Calculations on an adlayer of atomic C on Rh(111) (1.01 nm² cell) with optB88-vdW//rev-vdW-DF2 yield an average formation energy per adsorbate at a coverage of 11.9 nm⁻², relative to gas-phase CH4 and H2 of 2.55 eV.
Calculations on adsorbed layer of F atoms on Al/Rh-terminated RhAl(110) (1.01 nm² of surface per periodic cell) with rev-vdW-DF2 (remark: not checked against measurements; the surface itself rearranges; at best metastable in rev-vdW-DF2; may be far too high, as forms that rebuild the surface were set aside) yield an average formation energy per adsorbed species at 13.8 per square nanometre, relative to F2 in the gas phase of -3.52 eV and an average formation energy per adsorbed species at 15.8 per square nanometre, relative to F2 in the gas phase of -3.43 eV.
With r2SCAN+rVV10//rev-vdW-DF2, we obtain for CN overlayer on Mo(111) (1.2 nm² of surface per periodic cell) (remark: the surface itself rearranges; at best metastable in rev-vdW-DF2; a forced packing, past saturation; lies above a mixture of thinner and denser layers in rev-vdW-DF2) a mean formation energy per adsorbate at 16.6 per nm², referenced to CH4(g), NH3(g) and H2(g) of 2.49 eV.
Calculations on an adlayer of Cp on Si-terminated Mo3Si(110) (2.03 nm² cell) with optB88-vdW//rev-vdW-DF2 (remark: not checked against measurements) yield an average formation energy per adsorbate at a coverage of 3.9 nm⁻², relative to gas-phase CH4 and H2 of 5.48 eV, an average formation energy per adsorbate at a coverage of 4.4 nm⁻², relative to gas-phase CH4 and H2 of 5.57 eV, an average formation energy per adsorbate at a coverage of 4.9 nm⁻², relative to gas-phase CH4 and H2 of 5.76 eV and an average formation energy per adsorbate at a coverage of 5.9 nm⁻², relative to gas-phase CH4 and H2 of 6.02 eV.
With optB88-vdW//rev-vdW-DF2, we obtain for atomic I adlayer on Ni(111) (0.85 nm² of surface per periodic cell) (remark: not checked against measurements) an average formation energy per adsorbed species at 8.3 per square nanometre, relative to I2 in the gas phase of -1.46 eV.
Calculations on an adlayer of HfCp on Si-terminated HfSi(210) (axes b < c < a) (1.07 nm² of surface per periodic cell) with optB88-vdW//rev-vdW-DF2 (remark: not checked against measurements; lies above a mixture of thinner and denser layers in rev-vdW-DF2) yield an E_f per adsorbate at 1.9 nm⁻² (average, referenced to Hf(s), CH4(g) and H2(g)) of 4.35 eV.
Calculations on a layer of adsorbed N atoms on Mo/Si-terminated tetragonal MoSi2(110) (1.25 nm² of surface per periodic cell) with RPBE//rev-vdW-DF2 (remark: not checked against measurements) yield an average formation energy per adsorbed species at 0.8 per square nanometre, relative to N2 in the gas phase of -0.88 eV and an average formation energy per adsorbed species at 2.4 per square nanometre, relative to N2 in the gas phase of -0.76 eV.
Calculations on an adlayer of WCp on W(110) (1.78 nm² of surface per periodic cell) with r2SCAN+rVV10//rev-vdW-DF2 (remark: not checked against measurements; at best metastable in rev-vdW-DF2) yield an E_f per adsorbate at 4.5 nm⁻² (average, referenced to W(s), CH4(g) and H2(g)) of 5.61 eV.
Calculations on atomic Br adlayer on Al-terminated Al3Ti(110) (1.4 nm² of surface per periodic cell) with RPBE//rev-vdW-DF2 (remark: not checked against measurements; the surface itself rearranges; at best metastable in rev-vdW-DF2; may be far too high, as forms that rebuild the surface were set aside) yield an average formation energy per adsorbed species at 9.3 per square nanometre, relative to Br2 in the gas phase of -1.26 eV.
Calculations on an atomic Br overlayer on the mixed Sc/Si termination of ScSi(010) (axis convention c < a < b) (1.16 nm² of surface per periodic cell) with RPBE//rev-vdW-DF2 (remark: not checked against measurements; at best metastable in rev-vdW-DF2; the program warned about an electronic state) yield an average formation energy per adsorbed species at 9.5 per square nanometre, relative to Br2 in the gas phase of -1.57 eV.
With RPBE//rev-vdW-DF2, we obtain for CH3O overlayer on Ru(10-11) (0.93 nm² of surface per periodic cell) a mean formation energy per adsorbate at 1.1 per nm², referenced to CH4(g), H2O(g) and H2(g) of 0.90 eV, a mean formation energy per adsorbate at 3.2 per nm², referenced to CH4(g), H2O(g) and H2(g) of 1.09 eV, a mean formation energy per adsorbate at 4.3 per nm², referenced to CH4(g), H2O(g) and H2(g) of 1.18 eV, a mean formation energy per adsorbate at 6.5 per nm², referenced to CH4(g), H2O(g) and H2(g) of 1.26 eV, a mean formation energy per adsorbate at 7.6 per nm², referenced to CH4(g), H2O(g) and H2(g) of 1.37 eV and a mean formation energy per adsorbate at 8.6 per nm², referenced to CH4(g), H2O(g) and H2(g) of 1.51 eV.
With rev-vdW-DF2, we obtain for an adlayer of EtCp on Si-terminated CoSi2(111) (1.49 nm² of surface per periodic cell) (remark: not checked against measurements) an average formation energy per adsorbate at a coverage of 0.7 nm⁻², relative to gas-phase CH4 and H2 of 6.27 eV, an average formation energy per adsorbate at a coverage of 1.3 nm⁻², relative to gas-phase CH4 and H2 of 6.32 eV, an average formation energy per adsorbate at a coverage of 2.0 nm⁻², relative to gas-phase CH4 and H2 of 6.32 eV, an average formation energy per adsorbate at a coverage of 2.7 nm⁻², relative to gas-phase CH4 and H2 of 6.41 eV, an average formation energy per adsorbate at a coverage of 4.0 nm⁻², relative to gas-phase CH4 and H2 of 6.71 eV and an average formation energy per adsorbate at a coverage of 4.7 nm⁻², relative to gas-phase CH4 and H2 of 6.97 eV.
With r2SCAN+rVV10//rev-vdW-DF2, we obtain for C2H5 overlayer on Cu(111) (0.9 nm² of surface per periodic cell) an average formation energy per adsorbate at a coverage of 7.8 nm⁻², relative to gas-phase CH4 and H2 of 1.82 eV, an average formation energy per adsorbate at a coverage of 8.9 nm⁻², relative to gas-phase CH4 and H2 of 2.13 eV and an average formation energy per adsorbate at a coverage of 10.0 nm⁻², relative to gas-phase CH4 and H2 of 2.29 eV.
With RPBE//rev-vdW-DF2, we obtain for a layer of adsorbed N(CH3)2 on silicon-terminated TaSi2 (10-12) (1.53 nm² of surface per periodic cell) (remark: not checked against measurements) a mean formation energy per adsorbate at 0.7 per nm², referenced to CH4(g), NH3(g) and H2(g) of 1.83 eV, a mean formation energy per adsorbate at 1.3 per nm², referenced to CH4(g), NH3(g) and H2(g) of 1.87 eV, a mean formation energy per adsorbate at 2.0 per nm², referenced to CH4(g), NH3(g) and H2(g) of 1.90 eV, a mean formation energy per adsorbate at 2.6 per nm², referenced to CH4(g), NH3(g) and H2(g) of 2.00 eV and a mean formation energy per adsorbate at 3.9 per nm², referenced to CH4(g), NH3(g) and H2(g) of 2.20 eV.
With rev-vdW-DF2, we obtain for an adlayer of SiH on Si-terminated MnP-type RhSi(011) (axes b < a < c) (1.58 nm² cell) (remark: not checked against measurements) an average formation energy per adsorbate at a coverage of 13.3 nm⁻², relative to gas-phase SiH4 and H2 of -0.35 eV.
Calculations on an adlayer of atomic C on Si-terminated Mo5Si3(110) (1.01 nm² cell) with RPBE//rev-vdW-DF2 (remark: not checked against measurements; the surface itself rearranges) yield an average formation energy per adsorbate at a coverage of 8.0 nm⁻², relative to gas-phase CH4 and H2 of 2.62 eV, an average formation energy per adsorbate at a coverage of 9.9 nm⁻², relative to gas-phase CH4 and H2 of 2.65 eV, an average formation energy per adsorbate at a coverage of 11.9 nm⁻², relative to gas-phase CH4 and H2 of 2.75 eV and an average formation energy per adsorbate at a coverage of 12.9 nm⁻², relative to gas-phase CH4 and H2 of 2.80 eV.
Calculations on an adlayer of CN on Ni/Si-terminated NiSi(010) (axes b < a < c) (1.16 nm² cell) with RPBE//rev-vdW-DF2 (remark: not checked against measurements; lies above a mixture of thinner and denser layers in rev-vdW-DF2) yield a mean formation energy per adsorbate at 8.7 per nm², referenced to CH4(g), NH3(g) and H2(g) of 3.20 eV and a mean formation energy per adsorbate at 10.4 per nm², referenced to CH4(g), NH3(g) and H2(g) of 3.51 eV.
Calculations on an adlayer of atomic Ti on Si-terminated C49-TiSi2(021) (axes a < c < b) (1.36 nm² cell) with r2SCAN+rVV10//rev-vdW-DF2 (remark: not checked against measurements; lies above a mixture of thinner and denser layers in rev-vdW-DF2; may include the slab's own magnetism; the program warned about an electronic state) yield an integral formation energy per adsorbate at 11.1 nm⁻², Ti(s) reference of -0.15 eV and an integral formation energy per adsorbate at 12.5 nm⁻², Ti(s) reference of -0.10 eV.
With RPBE//rev-vdW-DF2, we obtain for an adlayer of Cp on Si-terminated tetragonal WSi2(112) (1.24 nm² of surface per periodic cell) (remark: not checked against measurements) an average formation energy per adsorbate at a coverage of 0.8 nm⁻², relative to gas-phase CH4 and H2 of 6.22 eV, an average formation energy per adsorbate at a coverage of 1.6 nm⁻², relative to gas-phase CH4 and H2 of 6.30 eV, an average formation energy per adsorbate at a coverage of 2.4 nm⁻², relative to gas-phase CH4 and H2 of 6.35 eV, an average formation energy per adsorbate at a coverage of 3.2 nm⁻², relative to gas-phase CH4 and H2 of 6.43 eV, an average formation energy per adsorbate at a coverage of 4.0 nm⁻², relative to gas-phase CH4 and H2 of 6.61 eV and an average formation energy per adsorbate at a coverage of 4.8 nm⁻², relative to gas-phase CH4 and H2 of 6.90 eV.
Calculations on an N,N'-dimethylacetamidinate (Me-amd) adlayer on Al/Ni-terminated NiAl(110) (1.64 nm² cell, Me-amd: N,N'-dimethylacetamidinate) with rev-vdW-DF2 (remark: not checked against measurements; the surface itself rearranges; at best metastable in rev-vdW-DF2; a forced packing, past saturation) yield a mean formation energy per adsorbate at 4.9 per nm², referenced to CH4(g), NH3(g) and H2(g) of 4.87 eV.
Calculations on an adlayer of atomic O on Ir(111) (1.03 nm² cell) with RPBE//rev-vdW-DF2 yield an average formation energy per adsorbed species at 1.0 per square nanometre, relative to O2 in the gas phase of -1.52 eV, an average formation energy per adsorbed species at 3.9 per square nanometre, relative to O2 in the gas phase of -1.44 eV, an average formation energy per adsorbed species at 5.8 per square nanometre, relative to O2 in the gas phase of -1.35 eV, an average formation energy per adsorbed species at 7.8 per square nanometre, relative to O2 in the gas phase of -1.27 eV, an average formation energy per adsorbed species at 9.7 per square nanometre, relative to O2 in the gas phase of -1.11 eV and an average formation energy per adsorbed species at 11.6 per square nanometre, relative to O2 in the gas phase of -0.95 eV.
With optB88-vdW//rev-vdW-DF2, we obtain for N(CH3)2(ads) on θ-phase CuAl2(001), Al termination (1.46 nm² of surface per periodic cell) (remark: not checked against measurements) a mean formation energy per adsorbate at 0.7 per nm², referenced to CH4(g), NH3(g) and H2(g) of 0.76 eV, a mean formation energy per adsorbate at 1.4 per nm², referenced to CH4(g), NH3(g) and H2(g) of 0.77 eV, a mean formation energy per adsorbate at 2.1 per nm², referenced to CH4(g), NH3(g) and H2(g) of 0.77 eV, a mean formation energy per adsorbate at 2.7 per nm², referenced to CH4(g), NH3(g) and H2(g) of 0.79 eV, a mean formation energy per adsorbate at 3.4 per nm², referenced to CH4(g), NH3(g) and H2(g) of 0.80 eV and a mean formation energy per adsorbate at 4.1 per nm², referenced to CH4(g), NH3(g) and H2(g) of 0.83 eV.
With RPBE//rev-vdW-DF2, we obtain for a Cp adlayer on Si-terminated NiSi2(111) (1.15 nm² of surface per periodic cell) (remark: not checked against measurements; a forced packing, past saturation) an average formation energy per adsorbate at a coverage of 6.1 nm⁻², relative to gas-phase CH4 and H2 of 8.05 eV.
Calculations on adsorbed layer of H atoms on Si/Ti-terminated Ti5Si3(0001) (1.44 nm² of surface per periodic cell) with r2SCAN+rVV10//rev-vdW-DF2 (remark: not checked against measurements; lies above a mixture of thinner and denser layers in rev-vdW-DF2; run without spin, with rev-vdW-DF2's change with spin added; the program warned about an electronic state) yield an average formation energy per adsorbed species at 10.4 per square nanometre, relative to H2 in the gas phase of -0.55 eV and an average formation energy per adsorbed species at 16.7 per square nanometre, relative to H2 in the gas phase of -0.39 eV.
Calculations on adsorbed layer of P atoms on Al/Ir-terminated IrAl(110) (1.02 nm² of surface per periodic cell) with optB88-vdW//rev-vdW-DF2 (remark: not checked against measurements) yield an average formation energy per adsorbate at a coverage of 13.7 nm⁻², relative to gas-phase PH3 and H2 of -0.63 eV and an average formation energy per adsorbate at a coverage of 15.6 nm⁻², relative to gas-phase PH3 and H2 of -0.55 eV.
Calculations on a layer of adsorbed CN on aluminum-terminated RuAl (100) (1.07 nm² of surface per periodic cell) with rev-vdW-DF2 (remark: not checked against measurements) yield a mean formation energy per adsorbate at 0.9 per nm², referenced to CH4(g), NH3(g) and H2(g) of 2.04 eV, a mean formation energy per adsorbate at 3.7 per nm², referenced to CH4(g), NH3(g) and H2(g) of 2.10 eV, a mean formation energy per adsorbate at 5.6 per nm², referenced to CH4(g), NH3(g) and H2(g) of 2.17 eV and a mean formation energy per adsorbate at 7.4 per nm², referenced to CH4(g), NH3(g) and H2(g) of 2.32 eV.
With RPBE//rev-vdW-DF2, we obtain for an adlayer of atomic O on Pt(111) (1.29 nm² cell) (remark: lies above a mixture of thinner and denser layers in rev-vdW-DF2) an average formation energy per adsorbed species at 12.4 per square nanometre, relative to O2 in the gas phase of 0.02 eV and an average formation energy per adsorbed species at 13.2 per square nanometre, relative to O2 in the gas phase of 0.11 eV.
Calculations on a layer of adsorbed CN on silicon-terminated NbSi2 (10-12) (1.53 nm² of surface per periodic cell) with optB88-vdW//rev-vdW-DF2 (remark: not checked against measurements; the surface itself rearranges; lies above a mixture of thinner and denser layers in rev-vdW-DF2) yield a mean formation energy per adsorbate at 11.1 per nm², referenced to CH4(g), NH3(g) and H2(g) of 2.32 eV.
Calculations on an adlayer of NH2 on Si-terminated ZrSi2(021) (axes c < a < b) (0.92 nm² cell) with RPBE//rev-vdW-DF2 (remark: not checked against measurements; the surface itself rearranges; at best metastable in rev-vdW-DF2; may be far too high, as forms that rebuild the surface were set aside) yield an average formation energy per adsorbate at a coverage of 15.3 nm⁻², relative to gas-phase NH3 and H2 of 0.37 eV.
With r2SCAN+rVV10//rev-vdW-DF2, we obtain for an adlayer of CH2CHCH2 on Co(0001) (0.85 nm² cell) (remark: not checked against measurements; its magnetic state may differ from rev-vdW-DF2's) an average formation energy per adsorbate at a coverage of 2.4 nm⁻², relative to gas-phase CH4 and H2 of 2.15 eV, an average formation energy per adsorbate at a coverage of 3.5 nm⁻², relative to gas-phase CH4 and H2 of 2.14 eV, an average formation energy per adsorbate at a coverage of 4.7 nm⁻², relative to gas-phase CH4 and H2 of 2.81 eV and an average formation energy per adsorbate at a coverage of 5.9 nm⁻², relative to gas-phase CH4 and H2 of 3.14 eV.
Calculations on an adlayer of Cp on Al-terminated γ-TiAl(110) (1.83 nm² of surface per periodic cell) with r2SCAN+rVV10//rev-vdW-DF2 (remark: not checked against measurements; the slab's lower magnetic state isn't used) yield an average formation energy per adsorbate at a coverage of 3.8 nm⁻², relative to gas-phase CH4 and H2 of 6.33 eV and an average formation energy per adsorbate at a coverage of 4.4 nm⁻², relative to gas-phase CH4 and H2 of 6.36 eV.
With optB88-vdW//rev-vdW-DF2, we obtain for a layer of adsorbed CH3C on aluminum-terminated Al3Ta (110) (1.4 nm² of surface per periodic cell) (remark: not checked against measurements; the surface itself rearranges; at best metastable in rev-vdW-DF2) an average formation energy per adsorbate at a coverage of 10.0 nm⁻², relative to gas-phase CH4 and H2 of 2.60 eV.